Computed values

PBE predicts that the (001) surface plane of α-zirconium monosilicide (Pnma, #62) (10.6 Å thin film) has a density of states within about 0.2 eV of the Fermi level of 0.688 states/eV per atom.
PBEsol+SOC gives a (0001) slab of ruthenium (Ru) (thickness ~9 Å, Rh replacing the outermost Ru atoms) a density of states within about 0.2 eV of the Fermi level of 1.260 states/eV per atom.
optB88-vdW predicts that the (110) surface plane of rock-salt yttrium antimonide (6.5 Å thin film) has a density of states within about 0.2 eV of the Fermi level of 0.444 states/eV per atom.
PBE gives a (001) slab of hafnium monosilicide (HfSi) (thickness ~8 Å, Pt replacing the outermost Hf atoms) a density of states within about 0.2 eV of the Fermi level of 0.712 states/eV per atom.
revPBE gives the (010) surface of HfZrTiN3 (Imm2) (9.0 Å film) (remark: doubtful) a density of states within about 0.2 eV of the Fermi level of 0.459 states/eV per atom.
PBE gives the (001) surface plane of TiAl2 (I4_1/amd, #141) (12.2 Å thin film) a density of states within about 0.2 eV of the Fermi level of 0.484 states/eV per atom.
PBE predicts that the (11-20) surface of NbMoN2 (P-6m2) (8.8 Å film) has a density of states within about 0.2 eV of the Fermi level of 0.374 states/eV per atom.
PBE+D3 predicts that the (001) surface plane of pyrite copper disulfide (8.6 Å thin film) has a density of states within about 0.2 eV of the Fermi level of 0.561 states/eV per atom.
r²SCAN gives the (111) surface plane of rhodium (Rh) (6.6 Å thin film) a density of states within about 0.2 eV of the Fermi level of 1.597 states/eV per atom.
PBEsol gives the (10-10) surface of C14 Mg2Y (P63/mmc) (10.4 Å film) a density of states within about 0.2 eV of the Fermi level of 1.137 states/eV per atom.
vdW-DF-cx predicts that the (001) surface plane of TiTa2N3 (I4/mmm, #139) (13.0 Å thin film) has a density of states within about 0.2 eV of the Fermi level of 0.430 states/eV per atom.
PBE gives bcc gold (remark: doubtful) a density of states within about 0.2 eV of the Fermi level of 0.279 states/eV per atom.
PBE gives the (001) surface plane of iron monoboride (FeB) (Cmcm, #63) (4.4 Å thin film) a density of states within about 0.2 eV of the Fermi level of 0.841 states/eV per atom, a spin polarisation near the Fermi level of -51.04 % and a largest spin moment on one atom of 1.620 μB.
PBE predicts that the (100) surface plane of PdNiGe (P4/nmm, #129) (7.3 Å thin film) has a density of states within about 0.2 eV of the Fermi level of 0.483 states/eV per atom.
PBEsol gives the (001) surface plane of cubic zirconium nitride (6.9 Å thin film) a density of states within about 0.2 eV of the Fermi level of 0.314 states/eV per atom.
PW91 predicts that the (100) surface plane of rutile vanadium dioxide (P4_2/mnm, #136) (11.3 Å thin film) has a density of states within about 0.2 eV of the Fermi level of 0.419 states/eV per atom, a spin polarisation near the Fermi level of 98.53 % and a largest spin moment on one atom of 1.267 μB.